At the HSE06 + spin-orbit coupling level, RhAgGeS4 (space group No. 74) shows an intrinsic Seebeck coefficient at 900 K with DOS scattering of -822 μV K⁻¹.
At the r2SCAN + spin-orbit coupling level, Ti2TaCo (space group P4/mmm) shows a magnetocrystalline anisotropy K of 0.82 MJ/m³ and an E_MCA of 0.32 meV per magnetic atom.
At the r2SCAN level, beta-Ga2Se3 (space group No. 9) shows an effective mass of the hole polaron of 0.71 m_0.
At the r2SCAN level, Ca8P2N3 (space group C2/m) shows a P 3p orbital occupancy per atom of 4.9, a P 3p-band center vs. VBM (occupied states) of -2.11 eV, a N 2p orbital occupancy per atom of 4.9 and a N 2p-band center vs. VBM (occupied states) of -2.19 eV.
At the r2SCAN + spin-orbit coupling level, In2CuIr2FeTi2 (space group No. 115) shows a magnetocrystalline anisotropy K of 1.09 MJ/m³ and an E_MCA of 0.84 meV per magnetic atom.
At the r2SCAN+rVV10 level, Ba4Ga2O (space group P21/m) shows a mean atomic volume of 36.0 Å³/atom.
According to r2SCAN with HSE06 band edges, the Ca self-interstitial (Ca_i) in dolomite CaMgC2O6 (space group No. 148) (Δμ at the growth limit of lowest defect ΔHf) (remark: further charges may be stable) has an energy of defect formation with the Fermi level at the gap centre of 5.13 eV.
At the HSE06 level, Ti3MnMg2S8 (space group No. 166) shows a calculated band gap Eg of 0.82 eV.
According to r2SCAN + spin-orbit coupling, VNiRhIr (space group Pmmm) has a magnetocrystalline anisotropy K of 0.21 MJ/m³ and an E_MCA of 0.022 meV per magnetic atom.
At the r2SCAN level, Au-197 Mossbauer data on Au2Pd5Sc (space group No. 55) shows a quadrupole splitting (QS) at the Au site of -0.81 mm/s, a zz component of the Au electric-field-gradient tensor in its principal axis system of -7.55 ×10²¹ V/m² and an EFG asymmetry parameter η at the Au site of 0.30.
At the r2SCAN + spin-orbit coupling level, Mg5BaSi3 (space group No. 63) (remark: The undoped crystal's own electrons and holes change the coefficient by 10 μV/K or more up to 10¹⁹ per cm³ at 300 K, up to 10²⁰ at 600 K and up to 10²⁰ at 900 K, and the second set's often at heavier doping and lower temperature too. Those values, of which some even have their sign reversed, hang on the overlap, and on giving electrons and holes the same relaxation time. r2SCAN can close a real gap. HSE06 gives these bands a gap of 0.07 eV) shows an intrinsic Seebeck coefficient at 600 K with DOS scattering of -9 μV K⁻¹.
According to r2SCAN, Mo2NiPd6 (space group Fmmm) has a Curie temperature of 50 K, a molecular-field ordering temperature of 58 K, a Curie–Weiss temperature of 58 K and a magnon bandwidth of 42 meV.
According to r2SCAN with HSE06 band edges, a vanadium-on-Ca antisite defect in VCa2O4Cl (space group No. 57) (Wyckoff position 4d (0.36, 0.53, 0.25)) has a (0/-1) thermodynamic transition level below the conduction band edge of 0.57 eV.
According to DD-RSH-CAM, a N vacancy defect (Vac_N) in alpha-NaFeO2-type HfSrN2 has a (+3/+2) thermodynamic transition level above the valence band edge of 0.60 eV and a (+3/+2) thermodynamic transition level below the conduction band edge of 0.67 eV.
At the r2SCAN level, HfIrZn (space group Cmcm) shows an EFG asymmetry parameter η at the Hf site of 0.55, a position of the highest-frequency peak in the hafnium NQR spectrum of 262 MHz, a zz component of the Ir electric-field-gradient tensor in its principal axis system of -1.48 ×10²¹ V/m² and an EFG asymmetry parameter η at the Ir site of 0.48.
According to r2SCAN with HSE06 band edges, a N dopant on an O site (N_O) in ZrHf7O16 (space group No. 2) (Wyckoff position 2i (0.39, 0.85, 0.98), at the chemical potential limit that most favours the defect) (remark: further charges may be stable) has an energy of defect formation with the Fermi level at the gap centre of 1.19 eV.